Calculated properties

We ran DD-PBE0 on HSE06 geometries on Ru substituting for In (Ru_In) in bixbyite indium oxide (charge +2, spin 3/2, on the In site with 6 O at a mean 2.18 Å, about S6 symmetry, nucleus: In with 6 O at 2.11 to 2.24 Å, 3.85 Å from the atom with the most spin, mean of 6 alike) (remark: the isotropic part lacks core polarization) and found that its ¹¹⁵In isotropic hyperfine constant is 3.03 MHz and its axial hyperfine parameter b for indium-115 (with A∥ = a + 2b) is 0.69 MHz.